Computed values

rhombohedral C4F6 in R-3m, rhombohedral, at 1.5 GPa by rVV10 (remark: doubtful) -> CBM effective mass 4.46 m0
Ba2MgZnAs4 in I-4m2 by DFT-HSE06 -> calculated E_gap 0.20 eV
Ga6AlN3As4 in Imm2 by DFT-PBEsol -> E_form -0.19 eV per atom
AmBr2 in P21/c by DFT-PBEsol (remark: doubtful) -> hole effective mass (harmonic mean over directions) 2.759 m0
PtCu3 in Pm-3m, +2% biaxial strain in the (110) plane by vdW-DF -> density of electronic states g(E) within roughly 0.2 eV on either side of the Fermi level 0.382 states/eV per atom
tetragonal FeIr6Cu in P4/mmm, tetragonal, -2.4% uniaxial strain along [110] by DFT-r2SCAN -> total magnetic moment per atom 0.58 Bohr magnetons per atom
rhombohedral AgSnAs in R-3m, rhombohedral by DFT (LDA) -> density of electronic states g(E) within roughly 0.2 eV on either side of the Fermi level 0.311 states/eV per atom
trigonal Sr2CN2H2 in P-3m1, trigonal by DFT-HSE06 -> ρ_calc 3.032 g/cm^3, avg. NN distance rNN 1.956 angstrom, unit-cell edge length a 4.055 angstrom, c 8.356 angstrom, H-site bond length averaged over the 10 nearest neighbours 2.808 angstrom